First-principles data

We ran r²SCAN on monoclinic Al4 As3 Ga2 N3 [Cm] (uniaxially strained by +2% along [010]) and found that its longest distance from As to its first shell of neighbours is 2.482 Å and its mean transverse strain is -0.589 %.
When rhombohedral Fe1 Li1 Se2 [R-3m] is calculated with PBEsol, the net moment is 0.2 μB/atom.
When orthorhombic Al1 Ca8 Cd1 Hg6 [Cmmm] is calculated with SevenNet-l3i5 (machine-learned potential), the lowest optical phonon at the zone centre (negative if imaginary) is 28.72 cm⁻¹.
We ran r²SCAN on trigonal Cl6 Cs1 Ta1 Tl1 [P3m1] ((0001) in-plane biaxial strain of +3%, no out-of-plane cell relaxation) and found that its mean distance to the nearest neighbour is 2.640 Å, its shortest distance from Tl to its first shell of neighbours is 3.207 Å and its longest distance from Tl to its first shell of neighbours is 3.686 Å.
We ran r²SCAN on orthorhombic Pd1 Si4 [Ccce] and found that its volume is 15 Å³/atom.
When trigonal Br6 Cs1 P1 Sn1 [P312] is calculated with r²SCAN, the mean electron mass is 0.74 m_e.
We ran evGW@r2SCAN on monoclinic Rb2 S4 Sn2 Sr1 [C2/m] ((001) plane strained biaxially by -1%) and found that its calculated smallest direct gap is 2.056 eV.
We ran r2SCAN-L on tetragonal As1 Ni6 Ta1 [P4/mmm] and found that its density of states within about 0.2 eV of the Fermi level is 0.748 states/eV per atom.
When UGeSe [I4/mmm] (+1.5% uniaxial strain along [001]) is calculated with r²SCAN, the net moment is 0.7 μB/atom.
When rhombohedral Au1 Ca2 Cl1 O2 [R-3m] ((0001) plane strained biaxially by +2%) is calculated with MS0, the calculated smallest direct gap is 3.040 eV.
We ran PET-OMAD-S (machine-learned potential) on monoclinic Mo2 Nb1 Se8 V1 [P2/m] (remark: without LO-TO splitting) and found that its top optical phonon is 326 cm-1.
We ran HSE06 on monoclinic As5 B6 Sb1 [Pm] (remark: doubtful: it includes the strain energy of another functional's geometry) and found that its energy of formation is 0.0 eV/atom.
When trigonal Hf1 S2 Ta1 Te2 [P3m1] is calculated with rVV10, the density of states within about 0.2 eV of the Fermi level is 0.590 states/eV per atom, the shear modulus (Hill average) is 21.41 GPa, the Young's modulus (Hill average) is 53.39 GPa, the elastic constant C11 is 96.28 GPa, the elastic constant C12 is 21.72 GPa and the elastic constant C13 is 14.03 GPa.
When hexagonal K2 Nb1 S4 V1 [P-6m2] is calculated with PBEsol (remark: doubtful: the gap is so narrow that the bands may be inverted), the mean electron mass is 0.88 m_e.
When tetragonal Ir4 P3 Sr1 [P4/mmm] is calculated with PET-OMat-S (machine-learned potential), the energy of formation is -0.7 eV/atom.
We ran HSE06 on tetragonal Ge2 Pt2 Y1 [P4/nmm] (under an applied pressure of 9 GPa) and found that its density of states within about 0.2 eV of the Fermi level is 0.346 states/eV per atom.
We ran SevenNet-l3i5 (machine-learned potential) on tetragonal Ta1 V7 [I4/mmm] (shear strain of +1.5% between the [001] and [100] directions) and found that its energy relative to the unstrained cell is 0.393 meV/atom and its shear stress is 0.597 GPa.
We ran r²SCAN on hexagonal Ni1 Sn2 U2 Zn1 [P-6m2] (remark: doubtful) and found that its volume is 20 Å³/atom.
We ran revTPSS on tetragonal As8 Ge5 Zr1 [I-4] and found that its calculated band gap is 0.0 eV.
When Hf2TiO5 [Cmc21] (at 2 GPa) is calculated with HSE06, the calculated band gap is 1.6 eV.
When InN [P-6m2] is calculated with HSE06, the density of states within about 0.2 eV of the Fermi level is 0.061 states/eV per atom.
When rhombohedral Cl2 Ge1 La2 [R-3m] ((0001) plane strained biaxially by +1.6%) is calculated with HSE06+D3, the volume is 32 Å³/atom.
When monoclinic Ge1 Ni1 Rh1 Si3 [P2_1/m] is calculated with HSE06 (remark: doubtful: the average over energy may be far from the value at the Fermi level itself, and can even change the other way), the density of states within about 0.4 eV of the Fermi level is 0.173 states/eV per atom.
We ran r²SCAN on 4H-GeC and found that its mean electron mass is 0.36 m_e.
We ran r²SCAN on trigonal Cs1 K1 Na1 Sb1 [P-3m1] and found that its volume is 42 Å³/atom.
We ran PBEsol on hexagonal Au3 Ga2 Sr1 [P6/mmm] and found that its volume is 20 Å³/atom.
When NbPt2Se6 [C2/m] is calculated with rev-vdW-DF2, the volume is 22 Å³/atom.
We ran MGGAC on triclinic Br6 I1 Rb1 [P-1] (remark: doubtful) and found that its hole mass (harmonic mean over directions) is 1.460 m_e.
When orthorhombic Ag1 Co2 Cu2 Ni1 [Amm2] is calculated with SevenNet-0 (machine-learned potential), the volume is 12 Å³/atom.
When CoNiFeCu [Pmm2] is calculated with PBEsol, the net moment is 1.2 μB/atom.
When tetragonal Al2 As1 Ga1 P2 [I4mm] ((110) plane strained biaxially by +1%) is calculated with MS-PBEl, the density of states within about 0.2 eV of the Fermi level is 0.399 states/eV per atom, the energy relative to the unstrained cell is 2.082 meV/atom and the mean in-plane stress, positive in tension is 1.884 GPa.
When tetragonal Ga1 H5 Na2 [P4/mmm] is calculated with r2SCAN0, the calculated smallest direct gap is 2.646 eV.